Calculated properties

Al2La (space group Fd-3m, No. 227), V_Al–C_i center; r2SCAN (remark: not checked against measurements; probably only metastable against splitting into two defects); formation energy relative to the most stable C site in the extreme Al-rich limit, where a native defect has zero formation energy: 2.39 eV; formation energy relative to the most stable C site in the extreme La-rich limit, where a native defect has zero formation energy: 0.81 eV; E_f − E_f,min for C sites at mid-range chemical potentials: 1.47 eV
NbSi2 (space group P6222), interstitial C; r2SCAN (remark: not checked against measurements); formation energy relative to the most stable C site in the extreme Nb-rich limit, where a native defect has zero formation energy: 0.62 eV; formation energy relative to the most stable C site in the extreme Si-rich limit, where a native defect has zero formation energy: 0.86 eV